Simulation summary

ZnHg2Te3 in Imm2, No. 44, (010) surface plane, thickness t = 20.6 Å
functional: rSCAN
ionization energy: 5.2 eV

Au2S3 in Fdd2, No. 43, (010) surface plane, thickness t = 3.5 Å
functional: DFT (PBEsol)
ionization energy: 5.4 eV

WCu2P2Cl2, Ta at the W position in a sheet, on 1 of 4 sublattice sites
functional: DFT (PBEsol)
remark: doubtful
ionization energy: 4.4 eV

LuGaO3 in R3c, (11-20) surface, 8.1 Å film
functional: r²SCAN+D3(BJ)
ionization energy: 6.7 eV